DFT results

r²SCAN+rVV10 predicts that MnTeSe4 (space group No. 12) has an elastic constant C11 of 39.9 GPa, an elastic constant C12 of 14.0 GPa, an elastic constant C13 of 30.0 GPa, an elastic constant C22 of 101 GPa, an elastic constant C23 of 28.4 GPa and an elastic constant C33 of 67.1 GPa. r²SCAN+rVV10 gives Na2C6O4Br2·4H2O (space group No. 2) an elastic constant C44 of 12.5 GPa, an elastic constant C55 of 13.9 GPa, an elastic constant C66 of 5.5 GPa, an elastic constant C14 of 0.1 GPa, an elastic constant C15 of -3.0 GPa and an elastic constant C16 of -1.9 GPa.